Q: What does PET-MAD-S 1.6+D3(BJ) (machine-learned potential) give for a sheet of SiP (R-3m) (1 layer)?
A: The cleavage energy is 0.3 J m⁻².